DFT results

At the r²SCAN level, LaZrSi in #129 shows a lattice constant a of 4.330 Å and a c of 8.038 Å.

At the r²SCAN level, Zn substituting for Fe in MnFeCo2 in P4/mmm (1 in 8) shows a lattice constant a of 4.025 Å, a c of 2.843 Å, an average bond length at the dopant site (8 nearest neighbors) of 2.498 Å and a relative variation of the volume per atom of 0.263 %.

According to r²SCAN, Ru substituting for Co in TaCo2Al in Fm-3m (1 in 16) has a lattice constant a of 5.940 Å, an average bond length at the dopant site (8 nearest neighbors) of 2.606 Å and a relative variation of the volume per atom of 0.977 %.

At the r²SCAN level, Ir substituting for Ru in RuSn2 in I4/mcm (1 in 8) shows a lattice constant a of 6.395 Å, a c of 5.769 Å, an average bond length at the dopant site (10 nearest neighbors) of 2.823 Å and a relative variation of the volume per atom of 0.144 %.

At the r²SCAN level, a lead dopant on a zirconium site (PbZr) (14-fold site) in Zr₃AlN in #63 (x_Pb = 5.56%) shows a lattice constant a of 3.330 Å, a b-axis lattice constant of 11.61 Å, a c of 9.120 Å, an average bond length at the dopant site (2 nearest neighbors) of 2.529 Å and a relative variation of the volume per atom of 0.752 %.

According to r²SCAN, a gallium dopant on an indium site (GaIn) in chalcopyrite AISe in #122 (substitution level 1/10) has a lattice constant a of 6.136 Å, a c of 11.79 Å, an average bond length at the dopant site (4 nearest neighbors) of 2.432 Å and a relative variation of the volume per atom of -1.202 %.

At the r²SCAN level, a copper dopant on a palladium site (CuPd) in CaPdRuGe₂ in #119 (substitution level 1/5) shows a lattice constant a of 4.126 Å, a c of 10.59 Å, an average bond length at the dopant site (4 nearest neighbors) of 2.431 Å and a relative variation of the volume per atom of -0.676 %.

According to r²SCAN, BaMg₂LaCo in #123 has a lattice constant a of 5.343 Å and a c of 4.997 Å.

At the r²SCAN level, Zn substituting for Ga in Ca2Mg3Ga in R-3m (1 in 4) shows a lattice constant a of 6.017 Å, a c of 14.78 Å, an average bond length at the dopant site (6 nearest neighbors) of 3.006 Å and a relative variation of the volume per atom of 0.144 %.

At the r²SCAN level, a molybdenum dopant on a zirconium site (MoZr) in orthorhombic strontium zirconium trioxide in #62 (x_Mo = 12.5%) shows a lattice constant a of 5.821 Å, a b-axis lattice constant of 8.169 Å, a c of 5.785 Å, an average bond length at the dopant site (6 nearest neighbors) of 2.045 Å and a relative variation of the volume per atom of -0.953 %.

According to r²SCAN, Ru₅Al₆ in #12 has a lattice constant a of 7.324 Å, a b-axis lattice constant of 12.47 Å and a c of 4.177 Å.

At the r²SCAN level, Mg₂PdBi in #123 shows a lattice constant a of 3.324 Å and a c of 7.592 Å.